Calculated properties

ScSe (P6₃/mmc) | r²SCAN | density 4.98 g/cm³ | energy relative to competing phases 26 meV per atom | atomization energy per atom 5.09 eV atom⁻¹ | DOS(E_F) 0.58 per eV per atom
RbCuI₄ (P4₂/m) | HSE | calculated electronic band gap 1.80 eV
Na₄BaP₂ (R-3m) | r2SCAN+rVV10 | density 2.77 g/cm³ | energy relative to competing phases 19 meV per atom | atomization energy per atom 2.65 eV atom⁻¹
Li₂GeTeO₆ (P-31c) | r²SCAN | bulk elastic modulus 90 GPa
VO (Pmmn) | r2SCANh | largest local moment 2.14 Bohr magnetons | saturation magnetic polarisation J_s 0.00 T | ferromagnetic stabilization energy relative to the lowest competing magnetic order -370 meV per magnetic atom
BeB₃O₅F (P2₁) | r²SCAN | enthalpy of formation -2.73 eV atom⁻¹
Cs₂ScInBr₆ (Fm-3m) | r²SCAN | volume 38.5 Å3/atom
SrGa₂S₄ (Fddd) | r²SCAN | enthalpy of formation -1.38 eV atom⁻¹
TiTaB4 (R-3m) | r²SCAN | volume 9.1 Å3/atom
RbSiF₅ (I4/mmm) | HSE | calculated smallest direct gap 9.13 eV
Sc₅SnS₄ (R-3m), treated as non-magnetic | GGA-PBE | enthalpy of formation -1.58 eV atom⁻¹
Na4CuNiS4 (P-1) | r²SCAN | enthalpy of formation -0.91 eV atom⁻¹